Computed values

With DFT-PBEsol, we obtain for Ag$_{3}$Cu$_{5}$O$_{4}$ (Cm) (+3% (001) biaxial strain) (remark: doubtful: the gap is so narrow that the bands may be inverted) an electron band mass of 0.83 m_e.

With PET-OMat-S (machine-learned potential), we obtain for orthorhombic Co1 Gd1 Ni4 (No. 65) a V/N of 13.7 Å³/atom.

Calculations on ordered GaSe$_{0.5}$S$_{0.5}$ (P6$_{3}$mc) (under uniaxial strain of -2% in the [1$\bar{1}$00] direction) with PBEsol+D3 yield an electron band mass of 0.41 m_e.

With MACE-MPA-0 (machine-learned potential), we obtain for kappa-AlCo$_{3}$C (fixed MgCo$_{3}$C cell) a Voigt–Reuss–Hill shear modulus of 85.28 GPa, a polycrystalline Young's modulus (Hill) of 221.6 GPa, a c$_{11}$ of 349.6 GPa, a c$_{12}$ of 101.4 GPa, a c$_{44}$ of 66.06 GPa and a Voigt-Reuss-Hill Poisson ratio ν$_{VRH}$ of 0.299.

With SCAN, we obtain for CaAl$_{2}$HfO$_{6}$ (R32) (remark: doubtful: it includes the strain energy of another functional's geometry) a formation enthalpy of -3.44 eV atom⁻¹.

Calculations on AlCl3 (C2/m) with DFT (r2SCAN) yield a m$_{h}$* (harmonic average over directions) of 1.568 m_e.

Calculations on ordered Si$_{0.5}$Ge$_{0.5}$ (I2$_{1}$2$_{1}$2$_{1}$) with DFT-PBEsol yield a softest optical mode frequency at q = 0 (negative if unstable) of 93.88 cm^-1.

Calculations on TaSi$_{2}$ (Fm$\bar{3}$m) with PW91 (remark: doubtful: it includes the strain energy of another functional's geometry) yield a structural energy difference relative to the P6222 form of 865.7 meV/atom.